Calculated properties

At the optB88-vdW level, AuIn3 (space group I4/mmm) shows a density of states within about 0.2 eV of the Fermi level of 0.452 states/eV per atom and a mean Fermi velocity of 12.63 10⁵ m/s. According to PBE+D3(BJ), In2GaAlN4 (space group P3m1) (P3m1 order with 10% unlike pairs) (remark: doubtful: it includes the strain energy of another functional's geometry) has an energy relative to the P3m1 order with 40% unlike pairs of 2.336 meV/atom. According to MACE-MPA-0 (machine-learned potential), ordered CdS0.25Se0.75 (space group Cm) (+2% uniaxial deformation along [010]) has an energy relative to the unstrained cell of 1.315 meV/atom and a uniaxial stress, positive in tension of 0.721 GPa. At the rVV10 level, HfGeNb2O8 (space group Pmm2) shows a calculated band gap of 0.00 eV.